Relaxed structures from a DFT study of interstitial Si in SiC (F-43m)

They can include metastable forms and reference structures, such as a clean host or a free molecule. Learned potentials proposed many of the starting structures, and made any amorphous part.

A periodic cell (C108Si109, charge +2, net moment 2 μB), relaxed in HSE06:
217
Lattice="0 13.0701 0 -13.0701 0 0 0 0 13.0701" pbc="T T T"
Si -8.717 0 0
Si -4.353 0.001 0.001
Si 0 0 0
Si -10.895 2.175 0
Si -6.536 2.17 0.001
Si -2.176 2.175 0
Si -8.718 4.352 0
Si -4.351 4.352 0.001
Si 0 4.353 0
Si -10.9 6.535 0.001
Si -6.536 6.534 0
Si -2.171 6.535 0.001
Si -8.718 8.719 0.001
Si -4.351 8.719 0.001
Si 0.001 8.717 0.001
Si -10.895 10.894 0
Si -6.535 10.899 0.001
Si -2.175 10.895 0
C -11.981 1.089 1.089
C -7.624 1.089 1.089
C -3.266 1.088 1.088
C -9.803 3.267 1.09
C -5.443 3.261 1.084
C -1.088 3.266 1.088
C -11.981 5.446 1.089
C -7.626 5.444 1.085
C -3.26 5.443 1.083
C -9.81 7.627 1.084
C -5.445 7.626 1.086
C -1.09 7.624 1.091
C -11.982 9.804 1.088
C -7.627 9.81 1.083
C -3.267 9.803 1.09
C -9.804 11.982 1.088
C -5.446 11.98 1.091
C -1.089 11.981 1.089
Si -6.54 4.34 2.148
Si -8.731 6.53 2.148
Si -4.337 6.538 2.148
Si -6.532 8.733 2.148
Si -10.895 0 2.175
Si -6.536 0.001 2.17
Si -2.176 0 2.175
Si -8.719 2.172 2.171
Si -4.352 2.172 2.172
Si 0 2.175 2.175
Si -10.898 4.351 2.171
Si -2.174 4.353 2.172
Si 0.001 6.535 2.17
Si -10.898 8.718 2.172
Si -2.175 8.721 2.173
Si -8.717 10.896 2.172
Si -4.35 10.895 2.173
Si 0 10.894 2.175
C -5.425 5.427 3.234
C -7.644 7.645 3.234
C -9.803 1.09 3.267
C -5.443 1.084 3.26
C -1.088 1.088 3.266
C -11.98 3.267 3.267
C -7.618 3.272 3.272
C -3.266 3.264 3.264
C -1.084 5.444 3.26
C -9.798 5.453 3.272
C -11.986 7.627 3.26
C -3.276 7.618 3.274
C -9.806 9.804 3.264
C -5.452 9.794 3.274
C -1.091 9.802 3.267
C -11.982 11.982 3.266
C -7.626 11.986 3.26
C -3.268 11.979 3.267
Si -6.549 6.521 4.155
Si -6.54 2.148 4.339
Si -8.742 4.328 4.328
Si -4.342 4.345 4.345
Si -10.922 6.53 4.339
Si -2.153 6.538 4.339
Si -8.725 8.728 4.345
Si -4.326 8.744 4.334
Si -6.533 10.917 4.339
Si -8.718 0 4.352
Si -4.351 0.001 4.352
Si 0 0 4.353
Si -10.898 2.172 4.351
Si -2.174 2.172 4.353
Si 0 4.352 4.352
Si 0.001 8.719 4.352
Si -10.898 10.896 4.353
Si -2.174 10.896 4.351
C -11.981 1.089 5.446
C -7.626 1.085 5.444
C -3.26 1.083 5.443
C -5.425 3.234 5.426
C -1.084 3.26 5.443
C -11.985 5.444 5.444
C -3.234 5.423 5.423
C -9.836 7.645 5.426
C -1.087 7.625 5.445
C -11.987 9.81 5.443
C -7.647 9.836 5.423
C -9.81 11.986 5.444
C -5.445 11.983 5.445
C -1.09 11.98 5.446
C -9.798 3.272 5.452
C -7.6 5.47 5.47
C -5.478 7.592 5.485
C -3.272 9.798 5.453
Si -10.9 0.001 6.534
Si -6.536 0 6.534
Si -2.171 0.001 6.535
Si -8.731 2.148 6.529
Si -4.337 2.148 6.537
Si 0.001 2.17 6.534
Si -6.549 4.155 6.521
Si -10.922 4.34 6.529
Si -2.153 4.339 6.537
Si -8.915 6.521 6.521
Si -6.543 6.527 6.527
Si -4.147 6.533 6.532
Si 0 6.534 6.534
Si -10.922 8.733 6.537
Si -2.152 8.733 6.531
Si -6.537 8.923 6.532
Si -8.731 10.917 6.537
Si -4.337 10.918 6.531
Si 0.001 10.899 6.535
C -9.81 1.084 7.627
C -5.445 1.086 7.625
C -1.09 1.091 7.624
C -7.644 3.234 7.645
C -11.986 3.261 7.627
C -3.276 3.274 7.618
C -9.836 5.427 7.645
C -1.087 5.445 7.625
C -5.478 5.485 7.592
C -11.984 7.626 7.625
C -7.585 7.592 7.592
C -3.235 7.647 7.647
C -9.796 9.794 7.618
C -5.423 9.835 7.647
C -1.083 9.81 7.627
C -11.979 11.98 7.624
C -7.625 11.983 7.625
C -3.261 11.987 7.627
Si -8.718 0.001 8.719
Si -4.351 0.001 8.719
Si 0.001 0.001 8.717
Si -6.532 2.148 8.733
Si -10.898 2.172 8.718
Si -2.175 2.173 8.72
Si -8.725 4.345 8.728
Si -4.326 4.334 8.744
Si 0.001 4.352 8.719
Si -10.922 6.538 8.733
Si -2.152 6.532 8.733
Si -8.736 8.744 8.744
Si -4.338 8.732 8.732
Si 0.001 8.719 8.719
Si -10.897 10.895 8.72
Si -6.538 10.918 8.733
Si -2.173 10.897 8.717
Si -6.537 6.533 8.923
C -11.982 1.088 9.804
C -7.627 1.083 9.81
C -3.267 1.09 9.803
C -9.806 3.264 9.804
C -5.452 3.274 9.794
C -1.091 3.267 9.802
C -11.987 5.443 9.81
C -7.647 5.423 9.836
C -3.273 5.454 9.797
C -9.796 7.618 9.794
C -5.423 7.647 9.834
C -1.083 7.627 9.809
C -11.98 9.803 9.803
C -7.616 9.798 9.797
C -3.262 9.808 9.808
C -9.803 11.979 9.802
C -5.443 11.987 9.809
C -1.088 11.982 9.804
Si -10.895 0 10.894
Si -6.535 0.001 10.899
Si -2.175 0.001 10.894
Si -8.717 2.172 10.896
Si -4.35 2.173 10.895
Si 0 2.175 10.894
Si -6.533 4.339 10.916
Si -10.898 4.353 10.896
Si -2.174 4.351 10.896
Si -8.731 6.537 10.916
Si -4.337 6.532 10.917
Si 0.001 6.535 10.899
Si -10.897 8.721 10.895
Si -6.538 8.733 10.917
Si -2.173 8.718 10.897
Si -8.719 10.896 10.896
Si -4.353 10.897 10.897
Si 0.001 10.895 10.894
C -9.804 1.088 11.981
C -5.446 1.091 11.98
C -1.089 1.089 11.981
C -11.982 3.266 11.981
C -7.626 3.26 11.986
C -3.268 3.267 11.979
C -9.81 5.444 11.986
C -5.445 5.445 11.983
C -1.09 5.446 11.98
C -11.979 7.624 11.98
C -7.625 7.625 11.983
C -3.261 7.627 11.987
C -9.803 9.802 11.979
C -5.443 9.81 11.987
C -1.088 9.804 11.982
C -11.981 11.981 11.981
C -7.624 11.98 11.98
C -3.266 11.982 11.982

A periodic cell (C108Si109, charge +3, net moment 1 μB), relaxed in HSE06:
217
Lattice="0 13.0701 0 -13.0701 0 0 0 0 13.0701" pbc="T T T"
Si -8.717 0.001 -0.001
Si -4.352 0 0
Si 0 0 0
Si -10.896 2.175 0
Si -6.535 2.169 -0.001
Si -2.175 2.174 0
Si -4.35 4.351 0
Si 0.001 4.353 -0.001
Si -10.901 6.535 -0.001
Si -6.536 6.534 0
Si -2.17 6.535 -0.001
Si -8.719 8.72 0
Si -4.35 8.72 0
Si 0 8.718 0
Si -10.896 10.895 0
Si -6.536 10.9 -0.001
Si -2.175 10.895 0
C -11.981 1.089 1.089
C -7.624 1.09 1.089
C -3.266 1.088 1.088
C -9.803 3.268 1.091
C -5.443 3.26 1.084
C -1.088 3.266 1.088
C -11.98 5.446 1.089
C -7.626 5.444 1.086
C -3.26 5.443 1.083
C -9.81 7.627 1.084
C -5.445 7.625 1.087
C -1.091 7.624 1.091
C -11.982 9.804 1.088
C -7.627 9.81 1.083
C -3.268 9.803 1.091
C -9.804 11.982 1.088
C -5.446 11.979 1.091
C -1.089 11.981 1.089
Si -10.896 0 2.175
Si -6.536 0.001 2.17
Si -2.175 0 2.175
Si -8.72 2.17 2.173
Si -4.352 2.17 2.172
Si 0 2.174 2.175
Si -10.9 4.35 2.173
Si -6.539 4.338 2.151
Si -2.173 4.353 2.173
Si -8.732 6.531 2.151
Si -4.335 6.537 2.15
Si 0.001 6.535 2.17
Si -10.9 8.718 2.172
Si -6.533 8.735 2.15
Si -2.174 8.722 2.174
Si -8.717 10.897 2.173
Si -4.349 10.896 2.174
Si 0 10.895 2.175
C -5.422 5.424 3.235
C -7.646 7.648 3.235
C -9.803 1.09 3.267
C -5.443 1.083 3.261
C -1.088 1.088 3.266
C -11.98 3.267 3.267
C -7.616 3.271 3.274
C -3.264 3.262 3.264
C -1.083 5.443 3.26
C -9.799 5.454 3.274
C -11.987 7.628 3.261
C -3.275 7.617 3.275
C -9.808 9.806 3.264
C -5.453 9.795 3.275
C -1.091 9.803 3.267
C -11.982 11.982 3.266
C -7.627 11.987 3.26
C -3.268 11.979 3.267
Si -6.55 6.52 4.142
Si -8.719 0 4.35
Si -6.54 2.145 4.336
Si -10.899 2.172 4.348
Si -8.743 4.327 4.318
Si -4.339 4.342 4.338
Si 0 4.351 4.35
Si -10.925 6.53 4.336
Si -2.15 6.537 4.335
Si -8.728 8.732 4.338
Si -4.325 8.745 4.325
Si -6.533 10.92 4.335
Si -2.174 10.896 4.348
Si -4.35 0 4.35
Si 0 0 4.352
Si -2.172 2.17 4.352
Si 0 8.72 4.35
Si -10.9 10.898 4.352
C -11.98 1.09 5.445
C -7.626 1.085 5.444
C -3.261 1.083 5.443
C -5.427 3.236 5.427
C -1.084 3.26 5.443
C -11.985 5.444 5.444
C -3.235 5.424 5.422
C -9.834 7.643 5.427
C -1.087 7.625 5.445
C -11.987 9.809 5.443
C -7.646 9.835 5.422
C -9.81 11.986 5.443
C -5.445 11.983 5.445
C -1.091 11.979 5.446
C -9.795 3.275 5.452
C -7.59 5.48 5.47
C -5.488 7.582 5.488
C -3.275 9.795 5.453
Si -10.901 0.001 6.535
Si -6.536 0 6.536
Si -2.17 0.001 6.536
Si -8.732 2.146 6.531
Si -4.336 2.145 6.54
Si 0.001 2.169 6.535
Si -6.539 4.153 6.538
Si -10.924 4.338 6.531
Si -2.151 4.338 6.539
Si -8.917 6.532 6.538
Si -6.544 6.526 6.544
Si -4.142 6.52 6.55
Si 0 6.534 6.536
Si -10.925 8.734 6.54
Si -2.15 8.735 6.533
Si -6.55 8.928 6.55
Si -8.732 10.919 6.539
Si -4.335 10.92 6.533
Si 0.001 10.9 6.536
C -9.81 1.084 7.627
C -5.444 1.085 7.626
C -1.089 1.09 7.624
C -7.644 3.233 7.644
C -11.986 3.26 7.627
C -3.274 3.271 7.616
C -9.837 5.426 7.644
C -1.086 5.444 7.626
C -5.471 5.48 7.59
C -11.985 7.626 7.626
C -7.59 7.6 7.59
C -3.235 7.648 7.646
C -9.799 9.796 7.616
C -5.422 9.835 7.646
C -1.083 9.81 7.627
C -11.98 11.981 7.624
C -7.626 11.984 7.626
C -3.26 11.987 7.627
Si -8.719 0.002 8.719
Si -4.35 0 8.719
Si 0.001 0.001 8.717
Si -6.531 2.146 8.732
Si -10.898 2.172 8.717
Si -2.173 2.17 8.72
Si -8.724 4.346 8.724
Si -4.318 4.327 8.743
Si -13.069 4.351 8.719
Si -10.924 6.539 8.732
Si -2.151 6.531 8.732
Si -4.339 8.732 8.728
Si 0 8.72 8.719
Si -8.743 8.752 8.743
Si -10.9 10.897 8.72
Si -6.539 10.919 8.732
Si -2.173 10.897 8.717
Si -6.539 6.532 8.917
C -11.982 1.089 9.804
C -7.627 1.084 9.81
C -3.267 1.09 9.803
C -9.804 3.266 9.804
C -5.452 3.275 9.795
C -1.091 3.268 9.802
C -11.986 5.443 9.81
C -7.644 5.426 9.837
C -3.274 5.454 9.799
C -9.795 7.618 9.795
C -5.427 7.643 9.834
C -1.084 7.627 9.81
C -11.98 9.803 9.803
C -7.616 9.796 9.799
C -3.264 9.806 9.808
C -9.803 11.979 9.802
C -5.443 11.986 9.81
C -1.088 11.982 9.804
Si -10.896 0 10.895
Si -6.535 0.001 10.901
Si -2.175 0 10.896
Si -8.717 2.172 10.898
Si -4.348 2.172 10.898
Si 0 2.175 10.895
Si -6.531 4.338 10.924
Si -2.173 4.35 10.9
Si -10.898 4.353 10.898
Si -8.732 6.539 10.924
Si -4.336 6.53 10.925
Si 0.001 6.535 10.901
Si -10.899 8.722 10.898
Si -6.54 8.734 10.925
Si -2.172 8.718 10.9
Si -8.72 10.897 10.9
Si -4.352 10.898 10.9
Si 0 10.895 10.896
C -9.804 1.089 11.981
C -5.446 1.09 11.98
C -1.089 1.089 11.981
C -11.982 3.266 11.981
C -7.627 3.26 11.986
C -3.267 3.267 11.98
C -9.81 5.443 11.986
C -5.444 5.444 11.985
C -1.089 5.446 11.98
C -11.98 7.625 11.98
C -7.626 7.626 11.985
C -3.261 7.628 11.987
C -9.803 9.803 11.98
C -5.443 9.809 11.987
C -1.088 9.804 11.982
C -11.981 11.981 11.981
C -7.624 11.981 11.98
C -3.266 11.982 11.982
Si -8.719 4.351 13.069

A periodic cell (C108Si109, charge +4), relaxed in HSE06:
217
Lattice="0 13.0701 0 -13.0701 0 0 0 0 13.0701" pbc="T T T"
Si -8.714 0 0.009
Si -4.378 0.004 0.033
Si -10.884 2.183 0.008
Si -6.543 2.187 0.008
Si -2.183 2.199 0.033
Si -13.065 4.364 0.008
Si -8.714 4.361 0.004
Si -4.366 4.364 0.008
Si -10.887 6.535 0.004
Si -6.54 6.535 0.004
Si -2.178 6.535 0.009
Si -13.061 8.706 0.008
Si -8.713 8.709 0.004
Si -4.362 8.706 0.008
Si -10.884 10.883 0.008
Si -6.543 10.887 0.008
Si -2.174 10.871 0.033
Si -13.049 13.066 0.033
C -11.974 1.092 1.095
C -7.623 1.089 1.088
C -3.269 1.091 1.093
C -9.802 3.269 1.09
C -5.446 3.268 1.088
C -1.086 3.275 1.095
C -11.979 5.447 1.09
C -7.625 5.446 1.09
C -3.268 5.445 1.088
C -9.802 7.624 1.09
C -5.448 7.623 1.09
C -1.089 7.625 1.088
C -11.981 9.802 1.088
C -7.625 9.801 1.09
C -3.271 9.795 1.095
C -9.804 11.981 1.088
C -5.453 11.978 1.095
C -1.088 11.979 1.093
Si -10.882 0 2.178
Si -6.545 0 2.178
Si -2.178 0 2.178
Si -13.063 2.185 2.178
Si -8.713 2.183 2.178
Si -4.364 2.185 2.179
Si -10.887 4.361 2.178
Si -6.54 4.361 2.179
Si -2.178 4.366 2.178
Si -13.065 6.535 2.178
Si -8.714 6.535 2.178
Si -4.362 6.535 2.178
Si -10.887 8.709 2.179
Si -6.54 8.709 2.178
Si -2.178 8.704 2.178
Si -13.063 10.885 2.179
Si -8.713 10.887 2.178
Si -4.364 10.885 2.178
C -9.804 1.089 3.268
C -5.453 1.092 3.262
C -1.088 1.091 3.264
C -11.981 3.268 3.269
C -7.625 3.269 3.267
C -3.271 3.275 3.262
C -9.802 5.446 3.267
C -5.448 5.447 3.267
C -1.089 5.445 3.268
C -11.979 7.623 3.267
C -7.625 7.624 3.267
C -3.268 7.625 3.268
C -9.802 9.801 3.267
C -5.446 9.802 3.269
C -1.086 9.795 3.262
C -11.974 11.978 3.262
C -7.623 11.981 3.268
C -3.269 11.979 3.264
Si -13.049 0.004 4.324
Si -8.714 0 4.347
Si -10.884 2.187 4.349
Si -6.543 2.183 4.349
Si -2.174 2.199 4.324
Si -13.061 4.364 4.349
Si -4.362 4.364 4.349
Si -2.178 6.535 4.347
Si -13.065 8.706 4.349
Si -4.366 8.706 4.349
Si -10.884 10.887 4.349
Si -6.543 10.883 4.349
Si -2.183 10.871 4.324
Si -4.378 13.066 4.324
Si -8.713 4.361 4.352
Si -10.887 6.535 4.352
Si -6.54 6.535 4.352
Si -8.714 8.709 4.352
C -7.63 1.092 5.439
C -3.288 1.109 5.414
C -9.804 3.268 5.446
C -5.449 3.271 5.443
C -11.981 5.445 5.446
C -7.625 5.447 5.444
C -3.271 5.451 5.439
C -9.802 7.623 5.444
C -5.446 7.625 5.446
C -1.086 7.619 5.439
C -11.978 9.799 5.443
C -7.623 9.802 5.446
C -9.797 11.978 5.439
C -1.069 11.961 5.414
C -11.988 1.081 5.452
C -1.097 3.261 5.452
C -3.26 9.809 5.452
C -5.439 11.989 5.453
Si -2.178 0 6.322
Si -10.859 0.004 6.514
Si -13.032 2.217 6.497
Si -8.713 2.185 6.528
Si -4.374 2.196 6.518
Si -10.884 4.364 6.526
Si -6.543 4.364 6.53
Si -2.174 4.39 6.514
Si -13.063 6.536 6.528
Si -8.714 6.535 6.53
Si -4.364 6.534 6.528
Si -10.884 8.706 6.53
Si -6.543 8.706 6.526
Si -2.183 8.68 6.514
Si -13.053 10.874 6.518
Si -8.714 10.885 6.528
Si -4.395 10.853 6.497
Si -6.568 13.066 6.514
C -9.799 1.091 7.623
C -5.478 1.109 7.604
C -11.988 3.261 7.632
C -7.63 3.275 7.621
C -3.288 3.3 7.604
C -9.804 5.445 7.624
C -1.088 5.449 7.623
C -5.453 5.451 7.621
C -11.974 7.619 7.621
C -7.623 7.625 7.624
C -3.269 7.621 7.623
C -9.797 9.795 7.621
C -5.439 9.809 7.632
C -1.069 9.77 7.604
C -11.949 11.961 7.604
C -7.628 11.979 7.623
C -1.125 1.053 7.661
C -3.231 12.017 7.66
Si -12.857 0 8.713
Si -8.714 0 8.713
Si -4.57 0 8.713
Si -2.179 0 8.714
Si -10.859 2.199 8.709
Si -6.568 2.199 8.718
Si -2.178 2.392 8.713
Si -13.049 4.39 8.709
Si -8.714 4.366 8.713
Si -4.378 4.39 8.718
Si -10.882 6.535 8.713
Si -6.545 6.535 8.713
Si -2.178 6.535 8.713
Si -13.049 8.68 8.718
Si -8.713 8.704 8.713
Si -4.378 8.68 8.709
Si -2.178 10.678 8.713
Si -10.859 10.871 8.718
Si -6.568 10.871 8.709
C -11.949 1.109 9.823
C -7.628 1.091 9.804
C -3.231 1.053 9.766
C -9.797 3.275 9.806
C -5.439 3.261 9.795
C -1.069 3.3 9.823
C -7.623 5.445 9.803
C -3.269 5.449 9.804
C -11.974 5.451 9.806
C -9.804 7.625 9.803
C -5.453 7.619 9.806
C -1.088 7.621 9.804
C -11.988 9.809 9.795
C -7.63 9.795 9.806
C -3.288 9.77 9.823
C -9.799 11.979 9.804
C -5.478 11.961 9.823
C -1.125 12.017 9.767
Si -6.568 0.004 10.913
Si -13.053 2.196 10.909
Si -8.714 2.185 10.899
Si -4.395 2.217 10.93
Si -10.884 4.364 10.897
Si -6.543 4.364 10.901
Si -2.183 4.39 10.913
Si -13.063 6.534 10.899
Si -8.714 6.535 10.897
Si -4.364 6.536 10.899
Si -10.884 8.706 10.901
Si -6.543 8.706 10.897
Si -2.174 8.68 10.913
Si -13.032 10.853 10.93
Si -8.713 10.885 10.899
Si -4.374 10.874 10.909
Si -10.859 13.066 10.913
Si -2.178 0 11.105
C -9.797 1.092 11.988
C -5.439 1.081 11.974
C -1.069 1.109 12.013
C -11.978 3.271 11.984
C -7.623 3.268 11.981
C -3.26 3.261 11.974
C -9.802 5.447 11.983
C -5.446 5.445 11.981
C -1.086 5.451 11.988
C -11.981 7.625 11.981
C -7.625 7.623 11.983
C -3.271 7.619 11.988
C -9.804 9.802 11.981
C -5.449 9.799 11.984
C -1.097 9.809 11.974
C -11.988 11.989 11.974
C -7.63 11.978 11.988
C -3.288 11.961 12.013

A periodic cell (C108Si109, charge +4), relaxed in HSE06:
217
Lattice="0 13.0701 0 -13.0701 0 0 0 0 13.0701" pbc="T T T"
Si -8.719 0 -0.001
Si -4.352 0 -0.001
Si 0 0 -0.001
Si -10.896 2.174 -0.001
Si -6.535 2.169 -0.001
Si -2.174 2.174 0
Si -4.35 4.35 0
Si 0 4.352 -0.001
Si -10.901 6.535 -0.001
Si -6.535 6.535 -0.001
Si -2.169 6.535 -0.001
Si -8.721 8.72 0
Si 0 8.718 -0.001
Si -10.896 10.896 0
Si -6.535 10.901 -0.001
Si -2.174 10.896 -0.001
C -11.981 1.089 1.088
C -7.624 1.09 1.089
C -3.266 1.088 1.088
C -9.803 3.267 1.09
C -5.443 3.26 1.083
C -1.088 3.266 1.088
C -11.98 5.446 1.089
C -7.626 5.444 1.085
C -3.261 5.443 1.083
C -9.81 7.627 1.083
C -5.445 7.625 1.085
C -1.09 7.624 1.089
C -11.982 9.804 1.088
C -7.627 9.81 1.083
C -3.267 9.803 1.09
C -9.805 11.982 1.088
C -5.446 11.98 1.089
C -1.089 11.981 1.088
Si -6.539 4.335 2.145
Si -8.735 6.531 2.145
Si -4.336 6.539 2.145
Si -6.531 8.734 2.145
Si -10.896 0 2.173
Si -6.535 0 2.168
Si -2.174 0 2.173
Si -8.722 2.17 2.17
Si -4.352 2.171 2.17
Si 0 2.174 2.173
Si -10.9 4.348 2.17
Si -2.171 4.351 2.17
Si 0 6.535 2.168
Si -10.899 8.718 2.17
Si -2.171 8.722 2.17
Si -8.719 10.899 2.17
Si -4.348 10.899 2.17
Si 0 10.896 2.173
C -5.426 5.426 3.235
C -7.645 7.644 3.235
C -9.803 1.09 3.267
C -5.443 1.084 3.26
C -1.088 1.088 3.265
C -11.98 3.267 3.267
C -7.617 3.274 3.274
C -3.264 3.264 3.264
C -1.084 5.443 3.26
C -9.796 5.454 3.274
C -11.987 7.627 3.26
C -3.274 7.616 3.273
C -9.806 9.806 3.264
C -5.454 9.796 3.273
C -1.091 9.803 3.267
C -11.982 11.982 3.265
C -7.627 11.986 3.26
C -3.267 11.98 3.267
Si -6.535 6.535 4.143
Si -8.721 -0.001 4.349
Si -4.35 0.001 4.349
Si -6.539 2.145 4.335
Si -10.9 2.17 4.347
Si -8.752 4.318 4.318
Si -4.339 4.339 4.339
Si -0.001 4.35 4.349
Si -10.925 6.531 4.335
Si -2.145 6.539 4.335
Si -8.731 8.731 4.339
Si 0.001 8.72 4.349
Si -4.318 8.752 4.318
Si -6.531 10.925 4.335
Si -2.171 10.899 4.347
Si 0 0 4.351
Si -2.171 2.171 4.351
Si -10.899 10.899 4.351
C -11.98 1.09 5.445
C -7.626 1.086 5.444
C -3.261 1.084 5.442
C -5.426 3.235 5.425
C -1.084 3.26 5.442
C -11.985 5.444 5.444
C -3.236 5.426 5.425
C -9.835 7.644 5.425
C -1.086 7.625 5.444
C -11.987 9.81 5.442
C -7.645 9.835 5.425
C -9.81 11.986 5.442
C -5.445 11.984 5.444
C -1.09 11.98 5.445
C -9.796 3.274 5.453
C -7.588 5.482 5.482
C -5.482 7.588 5.482
C -3.274 9.796 5.453
Si -10.901 0 6.535
Si -6.535 0 6.535
Si -2.169 0 6.535
Si -8.735 2.145 6.53
Si -4.336 2.145 6.539
Si 0 2.169 6.535
Si -6.535 4.143 6.535
Si -10.925 4.335 6.53
Si -2.145 4.335 6.539
Si -8.927 6.535 6.534
Si -6.535 6.535 6.534
Si -4.143 6.535 6.535
Si 0 6.535 6.535
Si -10.925 8.734 6.539
Si -2.145 8.734 6.53
Si -6.535 8.927 6.534
Si -8.735 10.925 6.539
Si -4.336 10.925 6.53
Si 0 10.901 6.534
C -9.81 1.084 7.627
C -5.445 1.086 7.625
C -1.09 1.09 7.624
C -7.645 3.235 7.644
C -11.987 3.26 7.627
C -3.274 3.274 7.616
C -9.835 5.426 7.644
C -1.086 5.444 7.625
C -5.482 5.482 7.587
C -11.985 7.625 7.625
C -7.588 7.588 7.587
C -3.235 7.644 7.644
C -9.796 9.796 7.616
C -5.426 9.835 7.644
C -1.084 9.81 7.627
C -11.98 11.98 7.624
C -7.626 11.984 7.625
C -3.261 11.986 7.627
Si -8.721 0.001 8.72
Si -4.35 -0.001 8.72
Si 0 0 8.718
Si -6.531 2.145 8.734
Si -10.9 2.171 8.718
Si -2.171 2.17 8.722
Si -8.731 4.339 8.73
Si 0.001 4.35 8.72
Si -10.925 6.539 8.734
Si -2.145 6.531 8.734
Si -4.339 8.731 8.73
Si -0.001 8.72 8.72
Si -10.9 10.899 8.722
Si -6.539 10.925 8.734
Si -2.171 10.899 8.718
Si -4.319 4.318 8.751
Si -8.752 8.752 8.751
Si -6.535 6.535 8.926
C -11.982 1.088 9.804
C -7.627 1.084 9.809
C -3.267 1.09 9.802
C -9.806 3.264 9.805
C -5.454 3.274 9.795
C -1.091 3.267 9.802
C -11.987 5.443 9.809
C -7.645 5.426 9.834
C -3.274 5.453 9.795
C -9.796 7.616 9.795
C -5.426 7.644 9.834
C -1.084 7.627 9.809
C -11.98 9.803 9.802
C -7.617 9.796 9.795
C -3.264 9.806 9.805
C -9.803 11.979 9.802
C -5.443 11.986 9.809
C -1.088 11.982 9.804
Si -10.896 0 10.896
Si -6.535 0 10.901
Si -2.174 0 10.896
Si -8.719 2.171 10.899
Si -4.348 2.17 10.899
Si 0 2.174 10.896
Si -6.531 4.335 10.924
Si -2.171 4.348 10.899
Si -10.899 4.351 10.899
Si -8.735 6.539 10.924
Si -4.336 6.531 10.924
Si 0 6.535 10.901
Si -10.9 8.722 10.899
Si -6.539 8.734 10.924
Si -2.171 8.718 10.899
Si -8.722 10.899 10.899
Si -4.352 10.899 10.899
Si 0 10.896 10.896
C -9.805 1.088 11.981
C -5.446 1.09 11.979
C -1.089 1.089 11.981
C -11.982 3.266 11.981
C -7.627 3.26 11.986
C -3.267 3.267 11.979
C -9.81 5.443 11.986
C -5.445 5.444 11.984
C -1.09 5.446 11.979
C -11.98 7.624 11.979
C -7.626 7.625 11.984
C -3.261 7.627 11.986
C -9.803 9.803 11.979
C -5.443 9.81 11.986
C -1.088 9.804 11.981
C -11.981 11.981 11.981
C -7.624 11.98 11.979
C -3.266 11.982 11.981
Si -8.721 4.35 13.069
Si -4.35 8.72 13.069
